Computed values

| Crystal | Symmetry | Functional | Computed band-gap energy [eV] |
|---|---|---|---|
| tetragonal cupric oxide | P4₂/mmc | LDA+U | 0.00 |